First-principles data

Compound	Symmetry	Method	Eu local moment [μB]
cubic NaEuAlH6	F-43m, cubic	r²SCAN	6.76